Simulation summary

- RuZrVN2 (space group R3m, no. 160): PBEsol formation energy -0.87 eV atom⁻¹
- TiZrPtS6 (space group P3m1, no. 156): HSE06+D3(BJ) (remark: doubtful: it includes the strain energy of another functional's geometry) formation energy -1.27 eV atom⁻¹
- SbSeCl (space group Cm): SG4 (remark: doubtful: it includes the strain energy of another functional's geometry) formation energy -0.46 eV atom⁻¹
- ScAsO3 (space group R3m, no. 160): r2SCAN formation energy -2.54 eV atom⁻¹